Calculated properties

formula & symmetry & system & method & remark & result \\
\hline
shorted PbTiO$_3$ FeCAP (P4mm phase, (001) orientation) with SrO-terminated SrRuO$_3$(001) on both sides & - & 13 cation planes thick, ending in TiO2, cubic perovskite SrRuO3 strained to fit the film, abrupt single-domain model, polarity named as it started & TASK on r²SCAN+rVV10 geometries & not checked against measurements; the film lost most of its polarization as it relaxed; sensitive to spin & through-thickness electric field in the film (positive along P, negative against it) -2.5 MV/cm \\
Si substituting for Mo at the coincidence interface of tetragonal MoSi$_2$(110) with N-terminated TiN(111) & - & interface supercell with 4:9 surface cells, twist 0.1°, TiN strain components 0.9% and 0.6%, 1 antisite atom per 0.71 nm² & r²SCAN & this method missed its lab check; an idealized interface, with no sites tried inside the TiN; the fracture surfaces are metastable & Rice–Wang ΔW$_{sep}$ per antisite atom (MoSi$_2$ fracture surface, < 0 embrittling) -1.78 eV; ΔW$_{sep}$, antisite on the MoSi$_2$ fracture surface, per unit area -0.40 J/m² \\
amorphous InGaZnO4 (cooled at 3 K/ps) & - & O atom (bonded to 1 Ga and 3 Zn; 2.69 Å from the defect) at an O vacancy holding two H (charge 0; as two H on metals; the missing O was bonded to 2 In and 1 Zn; nearest metals In at 2.0 Å, In at 2.1 Å, Zn at 2.2 Å, Ga at 2.9 Å and Zn at 3.3 Å) & HSE06 on r²SCAN geometries & such values missed their lab check; a learned potential made the glass & ¹⁷O quadrupole coupling constant (C_Q) 2.69 MHz \\
polar orthorhombic (Pca21) ZrO2 with Sr on 3.12% of the cation sites and compensating vacancies on 1.56% of the O sites & - & (111) film at -1% biaxial strain, one quasi-random Zr31SrO63 cell, lowest unconstrained path found for polarization reversal in 32 formula units & GGA-PBEsol & not checked against measurements & ferroelectric switching barrier 32.2 meV per formula unit \\
a-In–Ga–Zn–O with cation ratio In:Ga:Zn = 4:1:1 & - & In atom (bonded to 5 O; 2.42 Å from the defect) at an O vacancy (charge +2; the missing O was bonded to 3 In and 1 Ga; nearest metals In at 2.2 Å, Ga at 2.2 Å, In at 2.4 Å, In at 2.7 Å and Zn at 3.0 Å) & HSE06 on r²SCAN geometries & such values missed their lab check, which had only other elements; a learned potential made the glass; includes a lasting rearrangement of the glass & ¹¹⁵In quadrupole coupling C_Q (eQV_zz/h) 325 MHz \\
gas-phase reaction WEtF5 → WF5 + Et & - & - & a collision-limit estimate on CCSD(T)//PBE0-D3(BJ) & not checked against measurements & log₁₀ of the upper-bound high-pressure-limit rate coefficient in s⁻¹ at 200 °C -1.0; log₁₀ of the upper-bound high-pressure-limit rate coefficient in s⁻¹ at 300 °C 2.7; log₁₀ of the upper-bound high-pressure-limit rate coefficient in s⁻¹ at 400 °C 5.3 \\
a-In–Ga–Zn–O with cation ratio In:Ga:Zn = 1:2:1 & - & In atom (neighbours O at 2.12, 2.13 and 2.14 Å; nearest metal In at 3.14 Å; 1.74 Å from the defect) with the most spin in its sphere at an O vacancy (charge +1; the missing O was bonded to 1 In and 2 Ga; nearest metals In at 1.7 Å, Ga at 2.0 Å, Ga at 2.0 Å, Ga at 3.6 Å and Ga at 3.8 Å) & r²SCAN & a learned potential made the glass; this form is never the stable one in HSE06 & N$_s$↑ − N$_s$↓ in the atom's PAW sphere 0.185 electrons; n$_p$↑ − n$_p$↓ within the atomic PAW sphere 0.098 electrons; d spin density integrated over the atom's PAW sphere -0.003 electrons \\
transition state of the gas-phase ligand exchange Ru(EtCp)(dmpd) + AlH3 → RuH(EtCp) + AlH2(dmpd) & - & singlet path, step 1 of 2; dmpd: 2,4-dimethylpentadienyl & ωB97X-D3(BJ) & - & interatomic distance R(Ru-C) for the bond cleaved during the reaction 2.15 Å; MBO(Ru–C) for the bond broken during the reaction 2.40; interatomic distance R(Al-H) for the bond cleaved during the reaction 1.62 Å; MBO(Al–H) for the bond broken during the reaction 0.76; Ru–H distance (bond formed in the reaction) 2.41 Å; MBO of the Ru–H bond that forms in the reaction 0.15 \\
Mg and Ta co-doped wurtzite AlN (16.7% and 8.33% of cation sites, respectively) & - & (0001)-oriented film at +1% biaxial strain, single Al$_{36}$Mg$_8$Ta$_4$N$_{48}$ special quasirandom structure & GGA-PBEsol & not checked against measurements & static dielectric constant perpendicular to c at fixed strain 9.23; ε$_{33}$^S (static) 11.55 \\
Y-doped, O-deficient Pca2_1 HfO$_2$ with Y on 6.25% of cation sites and O vacancies on 1.56% (charge-compensating) plus 1.56% (uncompensated) of the O sites & - & stress-free, Hf$_{30}$Y$_2$O$_{62}$ SQS supercell, one configuration & HSE & not checked against measurements & lattice parameter a 5.254 Å; lattice constant b 5.046 Å; lattice parameter c 5.084 Å \\
a-In–Ga–Zn–O with cation ratio In:Ga:Zn = 1:1:2 & - & O atom (bonded to 1 Ga and 2 Zn; 3.70 Å from the defect) at an O vacancy (charge 0; the missing O was bonded to 1 In, 1 Ga and 2 Zn; nearest metals In at 1.5 Å, Zn at 2.2 Å, Zn at 2.3 Å, Ga at 2.7 Å and Zn at 3.5 Å) & r²SCAN & not checked against measurements; a learned potential made the glass; with the core hole its sign may differ & initial-state O 1s binding energy relative to the average for oxygen in the defect-free film 0.29 eV; initial-state O 1s core-level binding energy shift relative to the same atom in the defect-free structure 0.37 eV \\
ZrO$_2$ + 6.25 at.% Ga + 6.25 at.% Nb (cation basis), orthorhombic Pbca, antipolar & - & stress-free, Zr$_{28}$Ga$_2$Nb$_2$O$_{64}$ SQS supercell, one configuration & r²SCAN+rVV10 & - & effective number of nearest neighbors of O 3.4; average length of bonds to O 2.130 Å \\
formation of the SiCl$_2$⁺/SH⁻ ion pair in electron collisions with free SiCl$_2$(SH) molecules & - & - & CCSD(T)//ωB97X-D3(BJ) & not checked against measurements & thermochemical threshold E$_{th}$(0 K) 9.34 eV \\
O-terminated TiN(111) with 1 ML O on the sites of the next N layer and H on 1/3 of the O atoms & - & inhibitor layer of butylphosphonic acid (bound by BuPO3H2 → BuPO3H2*), 1.62 nm² supercell & optB88-vdW//r²SCAN+rVV10 & r2SCAN+rVV10 missed its lab check on layers' densities and losses & reaction energy per molecule for raising the grafting density from 0 to 0.6 nm⁻² -1.64 eV; reaction energy per molecule for raising the grafting density from 0.6 to 1.2 nm⁻² -2.04 eV; reaction energy per molecule for raising the grafting density from 1.2 to 1.8 nm⁻² -1.93 eV; reaction energy per molecule for raising the grafting density from 1.8 to 2.5 nm⁻² -2.11 eV; reaction energy per molecule for raising the grafting density from 2.5 to 3.1 nm⁻² -1.89 eV; reaction energy per molecule for raising the grafting density from 3.1 to 3.7 nm⁻² -2.12 eV \\
gas-phase dissociative ionization e⁻ + SnMeI2 → SnMeI⁺ + I + 2 e⁻ & - & - & CCSD(T)//ωB97X-D3(BJ) & not checked against measurements & thermochemical threshold E$_{th}$(0 K) 9.64 eV \\
cubic cobalt silicide CoSi$_2$ & Fm$\bar{3}$m, #225 & - & RPBE on rescaled r²SCAN geometries & not checked against measurements & ballistic conductance per cross-sectional area of the bulk crystal for [001] transport at 300 K 0.787 ×10¹⁵ S/m² \\